Simulation summary

amorphous Ga2O3, O atom (neighbours Ga at 1.83 Å (which has 4 O), Ga at 1.88 Å (4 O), Ga at 2.01 Å (5 O)), defect-free, quenched sample 4; LAK ΔSCF on r2SCAN geometries (remark: not checked against measurements; a learned potential made the glass); O 1s XPS binding energy shift vs. the mean over O atoms in the defect-free film 0.38 eV
monoclinic HfO2(010) between TiN(001) electrodes, O atom (bonded to 3 Hf at 2.02 to 2.09 Å; 2.5 Å from the defect's centre; 4.3 Å into the monoclinic HfO2(010) from the electrode's outer plane) at interstitial O (2.1 Å into the monoclinic HfO2(010) from the electrode's outer plane) in a stack; LAK ΔSCF on r2SCAN geometries (remark: atoms' shifts narrowly missed their lab check; one small model of the interface; the stack has a lower, rebuilt form; includes a wider rearrangement of the stack; atoms move off their sites; the shift's zero is unsure by a few tenths of an eV); O 1s core-level binding-energy shift ΔE$_{B}$ from the mean peak position 3 to 5.5 Å from the metal in monoclinic HfO$_{2}$(010) with the defect absent -0.42 eV
amorphous HfO$_{2}$ sandwiched between Ti$_{3}$AlC(001) electrodes, O atom (bonded to 2 Hf at 2.00 to 2.03 Å and 1 Ti at 2.00 Å; 2.8 Å from the defect's centre; 2.0 Å into the amorphous HfO2 from the electrode's outer plane) at an O vacancy (1.8 Å into the amorphous HfO2 from the electrode's outer plane) in a stack; LAK ΔSCF on r2SCAN geometries (remark: atoms' shifts narrowly missed their lab check; one small model of the interface; the stack's own moments are left out); ΔBE (O 1s, same atom, with defect minus without) -0.03 eV
amorphous Al2O3 between TaN(001) electrodes with 4.8 more O per nm², O atom (bonded to 3 Al at 1.81 to 1.82 Å; 3.7 Å into the amorphous Al2O3 from the electrode's outer plane) in a stack; r2SCAN ΔSCF (remark: atoms' shifts narrowly missed their lab check; one small model of the interface; the stack has a lower, rebuilt form; the shift's zero is unsure by a few tenths of an eV); O 1s CLS vs. mean BE in a-Al$_{2}$O$_{3}$ at 3–5.5 Å from the metal 0.43 eV
amorphous InGaZnO4 (cooled at 270 K/ps), O atom (neighbours Zn at 1.89 Å (which has 4 O), Zn at 1.95 Å (5 O), In at 2.02 Å (5 O); 3.09 Å from the defect) at an O vacancy (charge +2; the missing O was bonded to 1 In, 1 Ga and 2 Zn; nearest metals In at 2.4 Å, Zn at 2.4 Å, Ga at 2.6 Å, Zn at 3.0 Å and Zn at 3.2 Å); r2SCAN ΔSCF (remark: not checked against measurements; a learned potential made the glass; without the cell's charged background, about 0.2 eV higher per unit of positive charge); O 1s XPS binding energy shift vs. the mean over O atoms in the defect-free film -0.94 eV
zinc-blende boron nitride, oxygen at the nitrogen position adjacent to oxygen at the nitrogen position, charge 0, atom: O with 3 B at 1.53 to 1.54 Å, part of the defect; HSE06 ΔSCF on r2SCAN geometries (remark: such values missed their lab check); O 1s BE shift referenced to the oxygen-on-nitrogen defect with charge +1 -1.69 eV
amorphous In-Zn oxide (In:Zn = 5:1), O atom (neighbours In at 2.14 Å (which has 5 O), In at 2.18 Å (5 O), In at 2.28 Å (6 O), In at 2.33 Å (6 O); 2.43 Å from the defect) at interstitial H (charge -1; as H on metal; nearest metals In at 1.9 Å, In at 1.9 Å, In at 2.1 Å, In at 3.0 Å and In at 3.2 Å); LAK ΔSCF on r2SCAN geometries (remark: not checked against measurements; a learned potential made the glass; usually not the lowest form at this charge; without the cell's charged background, about 0.2 eV higher per unit of positive charge); O 1s XPS binding energy shift vs. the mean over O atoms in the defect-free film 0.17 eV
anatase (titania), titanium–oxygen divacancy, charge -2, atom: O with 2 Ti at 1.82 Å, 2.0 Å from the defect; r2SCAN ΔSCF (remark: such values missed their lab check; HSE06 may give another structure); change in oxygen 1s binding energy from its perfect-crystal value -0.58 eV; initial-state O 1s binding-energy shift with respect to the pristine crystal -0.45 eV; final-state term of the O 1s CLS (referenced to the defect-free bulk) -0.13 eV
OH-terminated amorphous HfO$_{2}$ (6.7 OH nm⁻²), O atom (in ClOS; bonded to S, and to Hf of the surface) of reacted SOCl2 (split into ClO2S (with O from the slab, on Hf) and Cl (on Hf)), coverage 0.84 per nm²; r2SCAN ΔSCF on r2SCAN+rVV10 geometries (remark: not checked against measurements; one small patch, and a learned potential made the glass; other products may be lower); E$_{B}$(O 1s) − E$_{B}$(O 1s, O bonded to S in SOCl$_{2}$ gas) -2.75 eV; initial-state component of the O 1s binding energy shift with respect to O bound to S in gaseous SOCl$_{2}$ -1.44 eV; screening term in ΔE$_{B}$(O 1s) relative to S-bound O in SOCl$_{2}$(g) -1.31 eV
α-cristobalite SiO$_{2}$(101) slab with single (Q3) silanols at a coverage of 4.9 nm⁻², O atom (in a molecule with no bond to the surface; bonded to C; accepting 2 H bonds from O) of intact adsorbed 2,2,6,6-tetramethyl-3,5-heptanedione (enol), coverage 0.61 per nm²; r2SCAN ΔSCF on r2SCAN+rVV10 geometries (remark: not checked against measurements); core-level O 1s binding-energy shift (relative to O bonded to C in gaseous Hthd) 0.81 eV; initial-state part of the O 1s shift (relative to O bonded to C in gaseous Hthd) 1.43 eV; final-state (screening) part of the O 1s shift (relative to O bonded to C in gaseous Hthd) -0.62 eV
amorphous In-Zn oxide (In:Zn = 1:3), O atom (neighbours Zn at 1.89 Å (which has 4 O), Zn at 1.98 Å (5 O), In at 2.13 Å (6 O), In at 2.22 Å (4 O); 3.19 Å from the defect) at an O vacancy (charge 0; the missing O was bonded to 2 In and 2 Zn; nearest metals Zn at 1.5 Å, In at 1.9 Å, In at 2.4 Å, Zn at 2.6 Å and Zn at 3.0 Å); HSE06 ΔSCF on r2SCAN geometries (remark: not checked against measurements; a learned potential made the glass; it may ionize in a larger cell; includes a lasting rearrangement of the glass); O 1s XPS binding energy shift vs. the mean over O atoms in the defect-free film -0.38 eV
SiO$_{2}$ on strained Si$_{0.75}$Ge$_{0.25}$(001) lattice-matched in plane to Si, O atom (bonded to 2 Si at 1.64 Å with an angle of 133°; 2.3 Å from the defect's centre; 0.4 Å into the amorphous SiO2 from the interface) at a regular Si-Si bond (charge 0; 1.4 Å into the Si0.75Ge0.25 from the interface) in a stack; r2SCAN ΔSCF on HSE06 geometries (remark: atoms' shifts narrowly missed their lab check; one small model of the interface; the alloy is an ordered stand-in; atoms move off their sites); ΔBE (O 1s, same atom, with defect minus without) 0.64 eV
a-In–Ga–Zn–O with cation ratio In:Ga:Zn = 2:2:1, O atom (of a hydroxyl; neighbours Ga at 1.91 Å (which has 5 O), Zn at 2.08 Å (5 O); H at 0.971 Å; 0.97 Å from the defect) at interstitial H (charge +1; as a hydroxyl; nearest metals Ga at 2.4 Å, Zn at 2.5 Å, Ga at 2.5 Å, Ga at 2.8 Å and In at 2.9 Å); r2SCAN ΔSCF (remark: a learned potential made the glass; includes a lasting rearrangement of the glass; without the cell's charged background, about 0.2 eV higher per unit of positive charge); O 1s XPS binding energy shift vs. the mean over O atoms in the defect-free film 0.95 eV
a-Al$_{2}$O$_{3}$ on (-201)-oriented β-Ga$_{2}$O$_{3}$, O atom (bonded to 3 Ga at 1.83 to 1.95 Å; 6.0 Å into the β-Ga2O3 from the interface) in a stack; PBEsol ΔSCF on HSE06 geometries (remark: atoms' shifts narrowly missed their lab check; one small model of the interface; the glass has partly ordered); O 1s core-electron binding energy (CEBE) minus its mean inside the β-Ga$_{2}$O$_{3}$ -0.11 eV; initial-state part of the O 1s shift (relative to the mean line inside the β-Ga2O3) -0.22 eV; final-state (screening) part of the O 1s shift (relative to the mean line inside the β-Ga2O3) 0.11 eV
SiO2 on Si(001) (model 2), O atom (bonded to 2 Si at 1.59 Å with an angle of 163°; 3.6 Å from the defect's centre; 3.9 Å into the amorphous SiO2 from the interface) at an O vacancy (charge 0; 2.5 Å into the amorphous SiO2 from the interface) in a stack; HSE06 ΔSCF (remark: atoms' shifts narrowly missed their lab check; one small model of the interface); O 1s binding energy shift relative to the average inside the defect-free amorphous SiO$_{2}$ -0.21 eV
a-Al$_{2}$O$_{3}$/a-SiO$_{2}$ stack, O atom (bonded to 3 Al at 1.79 to 1.90 Å; 3.4 Å from the defect's centre; 3.8 Å into the amorphous Al2O3 from the interface) at an O vacancy (charge +2; 4.4 Å into the amorphous Al2O3 from the interface) in a stack; PBEsol ΔSCF on HSE06 geometries (remark: atoms' shifts narrowly missed their lab check; one small model of the interface; includes a wider rearrangement of the stack); ΔBE (O 1s, same atom, with defect minus without) 1.04 eV; initial-state term of ΔE$_{B}$(O 1s) relative to the same atom in the defect-free model 0.97 eV; final-state contribution to the O 1s core-level shift relative to the same atom without the defect 0.07 eV